## SrCu2O2 (I41/amd, no. 141), Zn-for-Cu substitution (Zn_Cu), 1 out of 12
SevenNet-0 (machine-learned potential) results
substitution energy E_sub: -0.6 eV

## Hf2Zn3Ga (Fmmm, no. 69), In-for-Zn substitution (In_Zn) (site 2 of 2), 1 out of 18
PBEsol results
substitution energy E_sub: 0.5 eV

## SrRh6As4 (P-6m2), Sn substituting for As (9-fold site), 1 in 12
rev-vdW-DF2 results
remark: doubtful: it includes the strain energy of another functional's geometry
substitution energy E_sub: 0.9 eV

## wurtzite-derived zinc silicon nitride, Sb-for-Si substitution (Sb_Si), 1 out of 8
LDA results
remark: doubtful: it includes the strain energy of another functional's geometry
substitution energy E_sub: 6.4 eV

## Ti2GeN (R-3m, no. 166), Si-for-Ge substitution (Si_Ge), 1 out of 7
MACE-MPA-0 (machine-learned potential) results
substitution energy E_sub: 0.1 eV

## Pb3SnSSe3 (Pmm2, no. 25), Cl-for-Se substitution (Cl_Se) (site 2 of 3), 1 out of 12
SevenNet-l3i5 (machine-learned potential) results
substitution energy E_sub: -0.5 eV

## AgBi2O3F (P21/m), Pb substituting for Ag, 1 in 4
SCAN+rVV10 results
remark: doubtful: it includes the strain energy of another functional's geometry
substitution energy E_sub: 0.1 eV

## Li4CuBr5 (R3m, no. 160), Se-for-Br substitution (Se_Br) (site 3 of 5), 1 out of 15
BLYP results
remark: doubtful: it includes the strain energy of another functional's geometry
substitution energy E_sub: 0.9 eV